RbAu2AsS4 in I222, no. 23, (100) surface plane, 9.3-Å-thick slab | r2SCAN | calculated smallest direct gap 1.385 eV